Simulation summary

Y2AlCoO6 [P-6m2], on the lattice of Y2MnCoO6 | PBEsol | density of states within about 0.2 eV of the Fermi level 0.453 states/eV per atom | spin polarisation near the Fermi level -85.45 % | largest spin moment on one atom 1.497 μB
Fe2Co2MnNi [P4/mmm], on the lattice of Fe2Co2PtNi | PBE | density of states within about 0.2 eV of the Fermi level 0.877 states/eV per atom | spin polarisation near the Fermi level -60.74 % | largest spin moment on one atom 3.239 μB
Ta2VC3 [Immm] | rev-vdW-DF2 | density of states within about 0.2 eV of the Fermi level 0.411 states/eV per atom
antimonic sulfide [C2/m] | PW91 | density of states within about 0.2 eV of the Fermi level 0.297 states/eV per atom
Co2Cu [P-3m1] | PBEsol | density of states within about 0.2 eV of the Fermi level 0.757 states/eV per atom | mean Fermi velocity 3.682 10⁵ m/s | spin polarisation near the Fermi level -55.82 % | largest spin moment on one atom 1.570 μB
TaMo2 [P-3m1] | r2SCAN | density of states within about 0.2 eV of the Fermi level 0.490 states/eV per atom | mean Fermi velocity 7.300 10⁵ m/s
WReS4 [P-6m2], at 1 GPa | r2SCAN+rVV10 | density of states within about 0.2 eV of the Fermi level 0.365 states/eV per atom | spin polarisation near the Fermi level 66.10 % | largest spin moment on one atom 0.560 μB
PtAu [P-6m2], +0.75% biaxial strain in the (0001) plane | r2SCAN (remark: doubtful) | density of states within about 0.2 eV of the Fermi level 0.479 states/eV per atom
MoZrS4 [P-6m2] | PBE (remark: doubtful) | density of states within about 0.2 eV of the Fermi level 0.164 states/eV per atom
ScB3N4 [Pmm2] | PBE+D3(BJ) | density of states within about 0.2 eV of the Fermi level 0.120 states/eV per atom
zirconium monosulfide [P4/nmm] | PBEsol | density of states within about 0.2 eV of the Fermi level 0.619 states/eV per atom | mean Fermi velocity 5.427 10⁵ m/s
A15 Cr3Ge, on the lattice of Cr3Si | PBEsol | density of states within about 0.2 eV of the Fermi level 0.704 states/eV per atom | largest spin moment on one atom 0.000 μB
thallium phosphide [Pm-3m] | PBEsol+SOC | density of states within about 0.2 eV of the Fermi level 0.614 states/eV per atom
HfZrSe3Te, atomically thin sheet, +1% biaxial strain in its plane | RPBE (remark: doubtful) | density of states within about 0.2 eV of the Fermi level 0.099 states/eV per atom
Sr2TiRuO6 [I4/m], +2.4% biaxial strain in the (001) plane | PBEsol | density of states within about 0.2 eV of the Fermi level 0.329 states/eV per atom | spin polarisation near the Fermi level -44.25 % | largest spin moment on one atom 1.202 μB
BaCuGaP2 [I-4m2] | PBE+D4 (remark: doubtful) | density of states within about 0.2 eV of the Fermi level 0.104 states/eV per atom